{"compound": "Cd₄PbSeTe₄", "space_group": "No. 139", "method": "HISS", "calculated energy gap [eV]": 0.0}